Simulation summary

At the r²SCAN+rVV10 level, the etch step (*Si)SiH(OH)2 + H2O(g) → *SiH + SiH(OH)3(g) (H2O breaking the last Si-Si back bond) on Si(111), with one H on each top Si atom (1.15 nm² cell) (remark: this method missed its lab check on barriers) shows a reaction barrier with respect to the adsorbed reactant of 1.29 eV, an energy of the transition state relative to the isolated reactants of 0.83 eV and a reverse barrier from the adsorbed products of 1.97 eV.